First-principles data

When the gas-phase dissociative electron attachment e⁻ + MgCl(OSiMe3) → Mg(OSiMe3) + Cl⁻ is calculated with r2SCAN-D4//ωB97X-D3(BJ) (remark: not checked against measurements), the reaction threshold energy from thermochemistry at 0 K is 1.15 eV. We ran r2SCAN-D4//ωB97X-D3(BJ) on the gas-phase ion-pair formation e⁻ + SeHCl → SeH⁺ + Cl⁻ + e⁻ (remark: not checked against measurements) and found that its reaction threshold energy from thermochemistry at 0 K is 8.78 eV.